Simulation summary

| Formula | Symmetry | Case | Method | Calculated band gap [eV] | experiment |
|---|---|---|---|---|---|
| Ti₂Se (titanium selenide) | P6₃/mmc, No. 194 | - | hybrid DFT (HSE06) | 0.00 | - |
| Ti₄Mo₃ intermetallic | Cm, No. 8 | at 5 GPa | hybrid DFT (HSE06) | 0.00 | - |
| MoW3Se7Te | P3m1 | - | HSE12s | 1.06 | - |
| LaNd2SnO | P4/mmm | - | DFT-PBEsol | 0.00 | - |
| Ag₅NiSn₂ intermetallic | R3m, No. 160 | - | DFT (LDA) | 0.00 | - |
| Ti4Se5S3 | Pm | on the lattice of Hf4Se5S3 | r2SCAN+D3(BJ) | 0.36 | - |
| TiPt₂S₂Se₄ | Cm, No. 8 | +3% shear strain between [100] and [010] | r2SCAN+D3(BJ) | 0.53 | - |
| Cr3Si-type Mo₃Si | - | -3% uniaxial strain along [001] | optB88-vdW | 0.00 | unstrained Mo3Si (Pm-3n): band gap = 0 eV (a metal, no gap) |
| Ru3CuGa4 | R-3m | at 4 GPa | MS-PBEl | 0.00 | - |
| Ca₂Fe₂N₃ (calcium iron nitride) | C2/m, No. 12 | -0.8% uniaxial strain along [010] | DFT-PBEsol | 0.00 | - |
| Hf₂FePtSb₂ (hafnium iron platinum antimonide) | I4̄2d, No. 122 | -1.2% biaxial strain in the (001) plane | hybrid DFT (HSE06) | 1.71 | - |
| VTl₂F₄ (vanadium thallium fluoride) | I4/mmm, No. 139 | -2% biaxial strain in the (110) plane | DFT-PBEsol | 0.00 | - |